Calculated properties

We ran DFT-r2SCAN on Ca3LaRh4Sn8 [Cm] and found that its distance from lanthanum to the closest atom in its first coordination shell is 3.044 Å and its maximum distance from La to its first-shell neighbors is 3.568 Å.

When La6PAs5 [C2/m] is calculated with DFT-r2SCAN, the distance from lanthanum to the closest atom in its first coordination shell is 3.058 Å and the maximum distance from La to its first-shell neighbors is 3.117 Å.

When La2Ni2O5 [C2/c] is calculated with DFT-r2SCAN, the distance from lanthanum to the closest atom in its first coordination shell is 2.390 Å and the maximum distance from La to its first-shell neighbors is 3.070 Å.

We ran DFT-r2SCAN on La4PdPt3Si4 [C2] and found that its distance from lanthanum to the closest atom in its first coordination shell is 3.181 Å and its maximum distance from La to its first-shell neighbors is 3.292 Å.

When rhombohedral LaFeO3 [R-3c] (+2% uniaxial strain along [11-20], other dimensions held) is calculated with DFT-r2SCAN (remark: doubtful: the cells may differ in a second way, such as a distortion that only some of them made, so their differences needn't come from the stated change), the distance from lanthanum to the closest atom in its first coordination shell is 2.399 Å and the maximum distance from La to its first-shell neighbors is 2.998 Å.

We ran DFT-HSE06 on Ba2LaTaO6 [P21/c] and found that its distance from lanthanum to the closest atom in its first coordination shell is 2.379 Å and its maximum distance from La to its first-shell neighbors is 2.389 Å.